PBEsol, Reuss's bound at 300 K gives tetragonal PrPd2Hg4Tl3 (I-4m2, no. 119) a PBEsol Reuss bulk modulus KR at room temperature of 63.1 GPa.